According to r2SCAN, orthorhombic In4LaCa in Imm2 has a mean density of states in a window of roughly ±0.2 eV centred on EF of 0.511 states/eV per atom.

At the HSE06 level, orthorhombic Fe2Mn in Cmcm (-2.4% biaxial strain parallel to (100)) shows a mean density of states in a window of roughly ±0.2 eV centred on EF of 0.710 states/eV per atom, an energy relative to the unstrained structure of 24.89 meV atom⁻¹ and a mean in-plane stress (negative in compression) of -16.77 GPa.

At the PBEsol level, LaCoAl in C2/m shows a mean density of states in a window of roughly ±0.2 eV centred on EF of 0.695 states/eV per atom and a ρ × λ (directional average) of 18.70 10⁻¹⁶ Ω m².

At the PBEsol+SOC level, orthorhombic Ga4HgZnAg2Y2 in C222 shows a mean density of states in a window of roughly ±0.2 eV centred on EF of 0.345 states/eV per atom.

At the r2SCAN level, tetragonal GaTi2 in I4/mmm shows a mean density of states in a window of roughly ±0.2 eV centred on EF of 0.550 states/eV per atom, a Fermi velocity averaged over the Fermi surface of 3.564 10⁵ m/s, an orientationally averaged unscreened plasma frequency of 3.662 eV, an in-plane Drude plasma frequency of 4.323 eV, an unscreened plasma frequency along c of 1.690 eV and a ρ × λ (directional average) of 15.06 10⁻¹⁶ Ω m².

At the HSE06 level, orthorhombic PdAu in Pmmn shows a mean density of states in a window of roughly ±0.2 eV centred on EF of 0.338 states/eV per atom.

At the MS-PBEl level, tetragonal InZn2Rh3 in P4/mmm shows a mean density of states in a window of roughly ±0.2 eV centred on EF of 0.367 states/eV per atom.

At the r2SCAN level, monoclinic HfNb5 in C2/m shows a mean density of states in a window of roughly ±0.2 eV centred on EF of 1.440 states/eV per atom.

According to AM05, cubic Co2TiSi in Fm-3m has a mean density of states in a window of roughly ±0.2 eV centred on EF of 0.652 states/eV per atom, a Fermi velocity averaged over the Fermi surface of 2.124 10⁵ m/s, a spin polarization near the Fermi level of -1.32 % and a largest single-site spin moment (m_max) of 0.891 Bohr magnetons.

According to r²SCAN+SOC, Y4Ge2N in I4/mmm has a mean density of states in a window of roughly ±0.2 eV centred on EF of 0.697 states/eV per atom.

According to OFR2, rhombohedral TiBaP2 in R-3m (same cell size and shape as BaZrP2) has a mean density of states in a window of roughly ±0.2 eV centred on EF of 0.238 states/eV per atom and a Fermi velocity averaged over the Fermi surface of 4.352 10⁵ m/s.

According to vdW-DF2, tetragonal Ni2PdHfGe2 in P4mm (+2% biaxial strain parallel to (001)) has a mean density of states in a window of roughly ±0.2 eV centred on EF of 0.932 states/eV per atom.

At the PBEsol level, L12 AgPt3 (under uniaxial strain of +1.6% in the [001] direction) shows a mean density of states in a window of roughly ±0.2 eV centred on EF of 0.916 states/eV per atom, a Fermi velocity averaged over the Fermi surface of 4.289 10⁵ m/s, an energy relative to the unstrained structure of 1.442 meV atom⁻¹ and a tension-positive uniaxial stress of 2.014 GPa.

At the LDA (VWN) level, hexagonal Li2Ni3Ba in P6/mmm (same cell size and shape as BaNi3Zn2) shows a mean density of states in a window of roughly ±0.2 eV centred on EF of 0.418 states/eV per atom and a largest single-site spin moment (m_max) of 0.000 Bohr magnetons.

At the PBEsol level, tetragonal ZnAgSc4 in P4/mmm shows a mean density of states in a window of roughly ±0.2 eV centred on EF of 1.679 states/eV per atom, a Hill shear modulus of 33.08 GPa, a VRH-averaged elastic modulus E of 85.86 GPa, a second-order elastic constant C11 of 101.3 GPa, a second-order elastic constant C12 of 47.68 GPa and a second-order elastic constant C13 of 61.64 GPa.

At the HSE06 level, tetragonal Au3Zr2Mg in P4/mmm shows a mean density of states in a window of roughly ±0.2 eV centred on EF of 0.580 states/eV per atom.

At the PBEsol+SOC level, B2 AlCo shows a mean density of states in a window of roughly ±0.2 eV centred on EF of 0.473 states/eV per atom.

According to PBEsol, rhombohedral RhPt in R-3m has a mean density of states in a window of roughly ±0.2 eV centred on EF of 1.670 states/eV per atom, a Fermi velocity averaged over the Fermi surface of 4.303 10⁵ m/s, a Hill shear modulus of 124.6 GPa, a VRH-averaged elastic modulus E of 327.4 GPa, a second-order elastic constant C11 of 460.1 GPa and a second-order elastic constant C12 of 219.6 GPa.

According to vdW-DF-cx, trigonal Al3PtZr2 in P3m1 (same cell size and shape as Ti2PtAl3) has a mean density of states in a window of roughly ±0.2 eV centred on EF of 0.763 states/eV per atom.

According to r2SCAN, WC-type HfS in P-6m2 (+2.4% biaxial strain in the (11-20) plane) has a mean density of states in a window of roughly ±0.2 eV centred on EF of 0.056 states/eV per atom, an energy relative to the unstrained structure of 18.08 meV atom⁻¹ and a mean in-plane stress (negative in compression) of 6.970 GPa.

At the HSE06 level, trigonal Zn2CaSrSi2 in P-3m1 shows a mean density of states in a window of roughly ±0.2 eV centred on EF of 0.137 states/eV per atom.

At the r2SCAN level, WAuNi2 in I-4m2 shows a mean density of states in a window of roughly ±0.2 eV centred on EF of 0.710 states/eV per atom and a Fermi velocity averaged over the Fermi surface of 2.886 10⁵ m/s.

According to HSE03, trigonal Sn3Se2Te4 in P-3m1 (same cell size and shape as Zr3Se2Te4) has a mean density of states in a window of roughly ±0.2 eV centred on EF of 0.406 states/eV per atom.

According to PBEsol, hexagonal Ga2Ni4ScY in P-6m2 has a mean density of states in a window of roughly ±0.2 eV centred on EF of 0.629 states/eV per atom, a Hill shear modulus of 47.85 GPa, a VRH-averaged elastic modulus E of 126.3 GPa, a second-order elastic constant C11 of 211.7 GPa, a second-order elastic constant C12 of 107.1 GPa and a second-order elastic constant C13 of 70.86 GPa.